Calculated properties

Task: estimate the HSE06@PBE result for a 2D form of bismuth sulfide (Bi2S3) (parallel bilayer, S-on-S stacking).
Answer: IP 6.68 eV

Task: estimate the HSE06 hybrid DFT result for a sheet of MoTe2 (two layers, parallel, Te over a hollow) (remark: doubtful).
Answer: IP 5.16 eV

Task: estimate the HSE06 hybrid DFT result for a 2D form of cadmium bromide (CdBr2) (parallel bilayer, Br-on-Cd stacking).
Answer: IP 8.04 eV

Task: estimate the HSE06 hybrid DFT result for a 2D form of zirconium disulfide (ZrS2) (2L, θ = 0°, S aligned over a deeper S atom).
Answer: IP 7.02 eV

Task: estimate the rVV10 result for a 2D form of tin disulfide (SnS2) (parallel bilayer, S-on-S stacking).
Answer: IP 6.84 eV

Q: What does HSE06@PBE give for a 2D form of tin diselenide (SnSe2) (bilayer, one layer rotated by 180°, Se directly above Se)?
A: The IP is 6.38 eV.

Q: What does rev-vdW-DF2 give for a 2D form of tungsten disulfide (WS2) (parallel bilayer, S-on-S stacking)?
A: The IP is 5.75 eV.

Q: What does PBE+D3(BJ) give for a 2D form of BiSbSe2Te (two monolayers stacked with a 180° twist, selenium above antimony)?
A: The IP is 5.29 eV.

Q: What does r²SCAN+D3(BJ) give for a sheet of InGaS2 (two layers, turned 180°, S over Ga) (remark: doubtful)?
A: The IP is 5.90 eV.

Q: What does DFT-LDA give for a 2D form of hafnium diselenide (HfSe2) (bilayer, 180° twist, Se above a hollow site)?
A: The IP is 6.37 eV.

Q: What does rSCAN give for a 2D form of molybdenum disulfide (MoS2) (bilayer, 180° twist, S above a hollow site)?
A: The IP is 5.66 eV.

Task: estimate the PBE+D3(BJ) result for a 2D form of indium monosulfide (InS) (parallel bilayer, S-on-S stacking).
Answer: IP 6.19 eV

Q: What does DFT-LDA give for a sheet of GeC?
A: The IP is 5.10 eV.

Task: estimate the PBE+D3(BJ) result for a 2D form of MoSSe (parallel bilayer, Se-on-Mo stacking) (remark: doubtful).
Answer: IP 5.82 eV

Task: estimate the r²SCAN+D3(BJ) result for a 2D form of Ga2TeSe (remark: doubtful).
Answer: IP 5.70 eV

Task: estimate the PBE+D3 result for a sheet of AsSbSe2Te (two layers, parallel, Se over As) (remark: doubtful).
Answer: IP 5.11 eV

Q: What does PBE+D3(BJ) give for a sheet of Bi2SeTe2 (two layers, turned 180°, Te over Se) (remark: doubtful)?
A: The IP is 5.05 eV.

Q: What does PBEsol+D3(BJ) give for a 2D form of InGaSe2 (bilayer, one layer rotated by 180°, Se directly above Se) (remark: doubtful)?
A: The IP is 5.39 eV.

Task: estimate the HSE06@PBE result for a 2D form of SnBiSbTe4 (2L, θ = 0°, Te aligned over a deeper Te atom) (remark: doubtful).
Answer: IP 4.85 eV

Q: What does DFT-LDA give for a 2D form of SnSb2Se2Te2 (remark: doubtful)?
A: The IP is 5.28 eV.

Task: estimate the PBE+D3 result for a 2D form of indium monoselenide (InSe) (two monolayers stacked with a 180° twist, selenium above indium).
Answer: IP 5.66 eV

Q: What does HSE06@PBE give for a 2D form of gallium(II) sulfide (GaS)?
A: The IP is 6.85 eV.

Q: What does HSE06@PBE give for a sheet of PtS2 (two layers, parallel, S over Pt)?
A: The IP is 6.49 eV.

Task: estimate the GGA-PBE result for a 2D form of tungsten diselenide (WSe2) (bilayer, one layer rotated by 180°, Se directly above Se).
Answer: IP 4.99 eV

Task: estimate the LDA+SOC result for a 2D form of ScSbSe2Te (remark: doubtful).
Answer: IP 4.64 eV

Q: What does GGA-PBE give for a 2D form of PtSSe (parallel bilayer, Se-on-Se stacking) (remark: doubtful)?
A: The IP is 5.74 eV.

Task: estimate the HSE06@PBE result for a 2D form of tungsten ditelluride (WTe2) (parallel bilayer, Te-on-Te stacking).
Answer: IP 4.69 eV

Q: What does revPBE+D3(BJ) give for a 2D form of gallium selenide (GaSe) (two monolayers stacked with a 180° twist, selenium above gallium)?
A: The IP is 5.41 eV.

Task: estimate the HSE06 hybrid DFT result for a 2D form of bismuth telluride (Bi2Te3) (parallel bilayer, Te-on-Bi stacking).
Answer: IP 5.27 eV

Q: What does PBE+D3(BJ) give for a 2D form of WSSe (two monolayers stacked with a 180° twist, sulfur above tungsten) (remark: doubtful)?
A: The IP is 4.31 eV.

Task: estimate the r²SCAN+rVV10 result for a sheet of ScSbSeTe2 (remark: doubtful).
Answer: IP 6.00 eV

Task: estimate the HSE06 hybrid DFT result for a sheet of PtSe2.
Answer: IP 6.13 eV